DFT results

Task: estimate the ωB97M-V//r2SCAN+rVV10 result for the reaction Si-H* + SiMe3(OMe) → Si-SiMe3* + MeOH (ligand exchange on a hydrogen-ended surface) on H-terminated Si(100)-(2×1) with one H per dimer atom (in-plane supercell area 1.18 nm²) (remark: not checked against measurements).
Answer: E_ads before reaction (negative = bound) -0.43 eV, reaction energy after desorption of the gaseous product, relative to the separated reactants 0.64 eV, energy change from separated reactants to products still adsorbed on the surface 0.35 eV and desorption energy of the gas-phase product 0.29 eV

Q: What does HSE06-D3(BJ)//r2SCAN+rVV10 with a CCSD(T) cluster correction give for the etch step (*O)3Si(CH3) + HF(g) → (*O)3SiF + CH4(g) (HF replacing CH3) on amorphous SiO2 with 4.1 Si-CH3 per nm² (at the Si that starts bonded to O at 1.61, O at 1.64, O at 1.66 and C at 1.84 Å, whose 1.84 Å bond breaks, 1.45 nm² cell) (remark: not checked against measurements; one patch of a glass that a learned potential made; one site of one small amorphous model)?
A: The adsorption energy E_ads before reaction (negative = exothermic) is -0.37 eV.